{"formula": "Zn3Zr2Hf", "sg": "No. 123", "case": "(110)-oriented surface, 9.3 Å film", "xc": "AM05", "remark": "doubtful: it includes the strain energy of another functional's geometry", "E_surf [J/m²]": 2.16}
{"formula": "AlGa2Ta", "sg": "No. 139", "case": "(100)-oriented surface, 11.4 Å film", "xc": "optB88-vdW", "remark": "doubtful: it includes the strain energy of another functional's geometry", "E_surf [J/m²]": 1.57}
{"formula": "Sc2KRbAs2O", "sg": "No. 107", "case": "(100)-oriented surface, 8.7 Å film", "xc": "GGA-PBEsol", "E_surf [J/m²]": 0.82}
{"formula": "NiAs-type BaO", "sg": "P63/mmc", "case": "(10-10) surface, 16.2 Å film", "xc": "mBEEF", "remark": "doubtful: it includes the strain energy of another functional's geometry", "E_surf [J/m²]": 0.60}
{"formula": "ThCsS2F", "sg": "No. 11", "case": "(100)-oriented surface, 7.9 Å film", "xc": "SCAN", "remark": "doubtful: it includes the strain energy of another functional's geometry", "E_surf [J/m²]": 0.47}
{"formula": "VZrSe4", "sg": "No. 4", "case": "(001)-oriented surface, 13.1 Å film", "xc": "HSE", "remark": "doubtful: it includes the strain energy of another functional's geometry", "E_surf [J/m²]": 0.92}
{"formula": "ZrMgSb", "sg": "No. 139", "case": "(001)-oriented surface, 22.1 Å film", "xc": "PET-OMat-S (machine-learned potential)", "E_surf [J/m²]": 0.48}
{"formula": "LiZnPO4", "sg": "I-4", "case": "(100) surface, 11.8 Å film", "xc": "GGA-PBEsol", "E_surf [J/m²]": 0.65}
{"formula": "Ag6Cu", "sg": "R-3", "case": "(11-20) surface, 3.7 Å film", "xc": "GGA-PBEsol", "E_surf [J/m²]": 1.24}
{"formula": "CuRbFCl2", "sg": "No. 140", "case": "(100)-oriented surface, 7.3 Å film", "xc": "HSE", "remark": "doubtful: it includes the strain energy of another functional's geometry", "E_surf [J/m²]": 0.16}
{"formula": "InZn2La4", "sg": "No. 166", "case": "(0001)-oriented surface, 8.4 Å film", "xc": "r²SCAN", "E_surf [J/m²]": 0.73}
{"formula": "orthorhombic perovskite InYO3", "case": "(100)-oriented surface, 11.6 Å film", "xc": "r2SCAN+rVV10", "E_surf [J/m²]": 1.58}
{"formula": "LaCoSb2", "sg": "P4/nmm", "case": "(100) surface, 4.3 Å film", "xc": "PET-OMat-S (machine-learned potential)", "E_surf [J/m²]": 0.63}
{"formula": "AlMgB4", "sg": "No. 191", "case": "(11-20)-oriented surface, 9.1 Å film", "xc": "PET-OMat-S (machine-learned potential)", "E_surf [J/m²]": 2.36}
{"formula": "Bi2CaO4", "sg": "No. 12", "case": "(001)-oriented surface, 18.3 Å film", "xc": "r²SCAN", "E_surf [J/m²]": 0.26}
{"formula": "chalcopyrite GaCuTe2", "case": "(110)-oriented surface, 4.2 Å film", "xc": "r²SCAN", "remark": "doubtful: it includes the strain energy of another functional's geometry", "E_surf [J/m²]": 0.32}
{"formula": "Ra2PdO3", "sg": "Immm", "case": "(001) surface, 13.5 Å film", "xc": "r²SCAN", "E_surf [J/m²]": 0.43}
{"formula": "MnMoNbTa", "sg": "No. 99", "case": "(110)-oriented surface, 13.2 Å film", "xc": "GGA-PBEsol", "E_surf [J/m²]": 2.87}
{"formula": "Bi3Ba", "sg": "No. 221", "case": "(311)-oriented surface, 4.6 Å film", "xc": "HSE", "remark": "doubtful: it includes the strain energy of another functional's geometry", "E_surf [J/m²]": 0.35}
{"formula": "ZnRuO4", "sg": "No. 13", "case": "(001)-oriented surface, 10.0 Å film", "xc": "DFT-LDA", "remark": "doubtful: it includes the strain energy of another functional's geometry", "E_surf [J/m²]": 1.47}
{"formula": "TiRuIrAl", "sg": "F-43m", "case": "(110) surface, 12.8 Å film", "xc": "MACE-MPA-0 (machine-learned potential)", "E_surf [J/m²]": 2.37}
{"formula": "CoTa8", "sg": "No. 139", "case": "(110)-oriented surface, 20.3 Å film", "xc": "HISS", "remark": "doubtful: it includes the strain energy of another functional's geometry", "E_surf [J/m²]": 2.90}
{"formula": "CaRbF3", "sg": "No. 127", "case": "(101)-oriented surface, 14.5 Å film", "xc": "PBEsol+D3(BJ)", "remark": "doubtful: it includes the strain energy of another functional's geometry", "E_surf [J/m²]": 0.81}
{"formula": "CeCuOTe", "sg": "P4/nmm", "case": "(101) surface, 11.1 Å film", "xc": "MACE-MPA-0 (machine-learned potential)", "E_surf [J/m²]": 0.50}